First-principles data

With r²SCAN, we obtain for the Ca$_{\mathrm{Hf}}$–V$_{\mathrm{O}}$ complex in monoclinic HfO$_2$ (on the O site with 3 Hf neighbours at a mean 2.08 Å, net spin 1 μB at charge -1 and 0 μB at charge -2, in a metastable form at charge -2) (remark: such values missed their lab check) an E$_{rel}$ (q = -1, from the q = -2 geometry) of 0.87 eV, a Huang-Rhys parameter for charge state -1, from the relaxed geometry of charge state -2 of 25, a 1D effective phonon energy ħΩ, charge -1, -1/-2 CCD of 28 meV, an E$_{rel}$ (q = -2, from the q = -1 geometry) of 0.78 eV, a Huang-Rhys parameter for charge state -2, from the relaxed geometry of charge state -1 of 23 and a 1D effective phonon energy ħΩ, charge -2, -1/-2 CCD of 26 meV. Calculations on the Co$_{\mathrm{Hf}}$ defect in HfSiO$_4$ [I4$_1$/amd] (net spin 5 μB at charge 0 and 4 μB at charge -1) with HSE06 (remark: such values missed their lab check) yield an E$_{rel}$ (q = 0, from the q = -1 geometry) of 0.84 eV, a Huang-Rhys parameter for charge state 0, from the relaxed geometry of charge state -1 of 22, a 1D effective phonon energy ħΩ, charge 0, 0/-1 CCD of 28 meV, an E$_{rel}$ (q = -1, from the q = 0 geometry) of 1.27 eV, a Huang-Rhys parameter for charge state -1, from the relaxed geometry of charge state 0 of 32 and a 1D effective phonon energy ħΩ, charge -1, 0/-1 CCD of 34 meV.